First-principles data

## trigonal Se [No. 152], +3% shear strain between [11-20] and [0001]
mBJ results
m_h* (harmonic average over directions): 0.564 m₀
median of the energy distribution of optical transitions: 4.315 eV
expt.: unstrained Se (trigonal, P3121): hole mass = 1.4 m_e (density-of-states)

## C5H12Cl2N4OZn [No. 2], at 6 GPa
mTASK results
remark: doubtful
m_h* (harmonic average over directions): 3.279 m₀

## C7H3IN4 [No. 4]
GLLB-SC results
m_h* (harmonic average over directions): 2.279 m₀

## C6Cl2N2S4 [P21/c], at 2 GPa
r2SCAN+D4 results
m_h* (harmonic average over directions): 2.214 m₀

## GeAsSe [No. 52], +2.25% biaxial strain in the (001) plane, other dimensions held
rev-vdW-DF2 results
remark: doubtful
m_h* (harmonic average over directions): 0.930 m₀

## MgC2 [No. 136], +1.5% biaxial strain in the (110) plane
vdW-DF-C09 results
m_h* (harmonic average over directions): 1.481 m₀

## C2H4N4 [No. 14]
r2SCAN+rVV10 results
m_h* (harmonic average over directions): 4.593 m₀

## CsAsF4 [No. 5]
hybrid DFT (HSE06) results
remark: doubtful
m_h* (harmonic average over directions): 5.556 m₀